First-principles data

BaNi2Si2 (Cmcm, no. 63), crystal structure from r2SCAN, cell edges b, a, c in order of increasing length by PBEsol + Boltzmann transport with a constant mean free path (remark: not checked against measurements) → transverse Lorentz-force magnetoresistance Δρ/ρ (mean over three axes, B × MFP = 100 T nm) 1.1 %, transverse Lorentz-force magnetoresistance Δρ/ρ (mean over three axes, B × MFP = 1000 T nm) 18 %, three-axis-averaged longitudinal orbital magnetoresistance at Bλ = 100 T·nm 0.49 %, three-axis-averaged longitudinal orbital magnetoresistance at Bλ = 1000 T·nm 6.9 %